Calculated properties

[r2SCAN (on a learned potential's structures, which DFT didn't relax again where its forces were small, with any size correction from that potential's own relaxations)] orthorhombic ordered Sn₀.₂₅Ge₀.₇₅O₂ in Immm, no. 71: interstitial H migration barrier along the lowest-energy path = 0.651 eV
[r2SCAN+U (on a learned potential's structures, which DFT didn't relax again where its forces were small, with any size correction from that potential's own relaxations)] monoclinic FeO in C2/c, no. 15: interstitial H migration barrier along the lowest-energy path = 0.397 eV